thiophene adsorbed on bare β-Mo2N(001), adsorbed as the whole molecule, 0.69 per square nanometre | vdW-DF2 (remark: the surface is metastable, as it has a lower form) | shortest bond from adsorbate S to surface Mo 2.61 Å
PhSH adsorbed on Mo(110), with half a layer of O in threefold hollows (2×1), adsorbed as the whole molecule, 0.89 per square nanometre | vdW-DF2 | shortest bond from adsorbate S to surface Mo 2.84 Å